First-principles data

- amorphous B60N34H6 at 2.889 g/cm³: r2SCAN+rVV10 (remark: a learned potential made the glass) modulus of elasticity 502.880 GPa, average number of nearest neighbors per atom 4.278, average bond length d_avg 1.619 Å, energy of formation -0.516 eV per atom, pressure P 8.768 GPa
- a-SiB₀.₆₆₇ (2.215 g/cm3): r2SCAN+rVV10 (remark: a learned potential made the glass) modulus of elasticity 136.143 GPa, average number of nearest neighbors per atom 4.607, average bond length d_avg 2.108 Å, energy of formation 0.303 eV per atom, pressure P -4.613 GPa
- a-SiC₀.₆₆₇ (2.417 g/cm3): r2SCAN+rVV10 (remark: a learned potential made the glass) modulus of elasticity 171.392 GPa, average bond length d_avg 2.016 Å, energy of formation 0.293 eV per atom, pressure P -7.686 GPa
- a-SiB₀.₅₆₂ (2.424 g/cm3): r2SCAN+rVV10 (remark: a learned potential made the glass) modulus of elasticity 150.766 GPa, average number of nearest neighbors per atom 4.597, average bond length d_avg 2.120 Å, energy of formation 0.310 eV per atom, pressure P 0.052 GPa
- amorphous Si64N36 at 2.738 g/cm³: r2SCAN+rVV10 (remark: a learned potential made the glass) modulus of elasticity 179.368 GPa, average number of nearest neighbors per atom 3.640, average bond length d_avg 1.993 Å, energy of formation -0.516 eV per atom, pressure P 0.856 GPa
- a-SiC₀.₆₄₁N₀.₉₂₃ (3.017 g/cm3): r2SCAN+rVV10 (remark: a learned potential made the glass) modulus of elasticity 288.745 GPa, average number of nearest neighbors per atom 3.530, average bond length d_avg 1.755 Å, energy of formation -0.463 eV per atom, pressure P 1.021 GPa
- a-SiC₀.₃₁₄N₀.₁₁₄ (2.622 g/cm3): r2SCAN+rVV10 (remark: a learned potential made the glass) modulus of elasticity 176.794 GPa, average bond length d_avg 2.094 Å, energy of formation 0.067 eV per atom, pressure P -2.315 GPa
- a-SiN₀.₂₂ (2.577 g/cm3): r2SCAN+rVV10 (remark: a learned potential made the glass) modulus of elasticity 144.115 GPa, average number of nearest neighbors per atom 3.823, average bond length d_avg 2.178 Å, energy of formation -0.088 eV per atom, pressure P 2.053 GPa
- a-SiC:H (35 at.% Si, 59 at.% C and 6 at.% H, 2.632 g/cm3): r2SCAN+rVV10 (remark: a learned potential made the glass) modulus of elasticity 243.476 GPa, average bond length d_avg 1.816 Å, energy of formation 0.345 eV per atom, pressure P -1.321 GPa
- amorphous Si51H49 at 1.983 g/cm³: r2SCAN+rVV10 (remark: a learned potential made the glass) modulus of elasticity 65.608 GPa, average number of nearest neighbors per atom 3.996, average bond length d_avg 2.316 Å, energy of formation 0.189 eV per atom, pressure P 5.408 GPa
- a-SiBC:H (8 at.% Si, 55 at.% B, 8 at.% C and 29 at.% H, 1.583 g/cm3): r2SCAN+rVV10 (remark: a learned potential made the glass) modulus of elasticity 84.628 GPa, average number of nearest neighbors per atom 5.335, average bond length d_avg 1.813 Å, energy of formation 0.098 eV per atom, pressure P -1.517 GPa
- a-SiN₀.₄₉₃ (2.723 g/cm3): r2SCAN+rVV10 (remark: a learned potential made the glass) modulus of elasticity 166.301 GPa, average number of nearest neighbors per atom 3.667, average bond length d_avg 2.028 Å, energy of formation -0.440 eV per atom, pressure P 1.187 GPa
- a-SiBN:H (60 at.% Si, 11 at.% B, 21 at.% N and 8 at.% H, 2.279 g/cm3): r2SCAN+rVV10 (remark: a learned potential made the glass) modulus of elasticity 118.871 GPa, average bond length d_avg 2.073 Å, energy of formation -0.193 eV per atom, pressure P -1.365 GPa
- amorphous Si76N24 at 2.386 g/cm³: r2SCAN+rVV10 (remark: a learned potential made the glass) modulus of elasticity 138.743 GPa, average bond length d_avg 2.147 Å, energy of formation -0.225 eV per atom, pressure P -3.730 GPa
- amorphous Si91H9 at 2.272 g/cm³: r2SCAN+rVV10 (remark: a learned potential made the glass) modulus of elasticity 111.250 GPa, average bond length d_avg 2.356 Å, energy of formation 0.254 eV per atom, pressure P 0.392 GPa
- a-SiC₀.₄₉₁N₀.₂₆₃ (2.334 g/cm3): r2SCAN+rVV10 (remark: a learned potential made the glass) modulus of elasticity 156.432 GPa, average bond length d_avg 1.973 Å, energy of formation 0.003 eV per atom, pressure P -7.615 GPa
- amorphous Si61N39 at 2.618 g/cm³: r2SCAN+rVV10 (remark: a learned potential made the glass) modulus of elasticity 173.087 GPa, average number of nearest neighbors per atom 3.593, average bond length d_avg 1.974 Å, energy of formation -0.576 eV per atom, pressure P -4.052 GPa
- amorphous Si95H5 at 2.196 g/cm³: r2SCAN+rVV10 (remark: a learned potential made the glass) modulus of elasticity 101.043 GPa, average bond length d_avg 2.368 Å, energy of formation 0.271 eV per atom, pressure P -1.148 GPa
- a-BN (atomic ratio B:N = 59:41, 3.317 g/cm3): r2SCAN+rVV10 (remark: a learned potential made the glass) modulus of elasticity 678.722 GPa, average number of nearest neighbors per atom 4.212, average bond length d_avg 1.586 Å, energy of formation -0.602 eV per atom, pressure P 27.558 GPa
- a-SiN₁.₂₂₂ (2.986 g/cm3): r2SCAN+rVV10 (remark: a learned potential made the glass) modulus of elasticity 272.137 GPa, average number of nearest neighbors per atom 3.457, average bond length d_avg 1.780 Å, energy of formation -1.020 eV per atom, pressure P -5.241 GPa
- amorphous Si43C29B21N7 at 2.071 g/cm³: r2SCAN+rVV10 (remark: a learned potential made the glass) modulus of elasticity 138.666 GPa, average bond length d_avg 1.917 Å, energy of formation 0.184 eV per atom, pressure P -6.452 GPa
- a-SiCNO (atomic ratio Si:C:N:O = 27:35:31:7, 2.504 g/cm3): r2SCAN+rVV10 (remark: a learned potential made the glass) modulus of elasticity 179.446 GPa, average number of nearest neighbors per atom 3.129, average bond length d_avg 1.650 Å, energy of formation -0.469 eV per atom, pressure P -1.067 GPa
- a-C:H (69 at.% C and 31 at.% H, 1.960 g/cm3): r2SCAN+rVV10 (remark: a learned potential made the glass) modulus of elasticity 176.992 GPa, average number of nearest neighbors per atom 3.270, average bond length d_avg 1.450 Å, energy of formation 0.247 eV per atom, pressure P 4.390 GPa
- amorphous Si44C30H26 at 2.052 g/cm³: r2SCAN+rVV10 (remark: a learned potential made the glass) modulus of elasticity 101.781 GPa, average bond length d_avg 1.954 Å, energy of formation 0.118 eV per atom, pressure P -2.583 GPa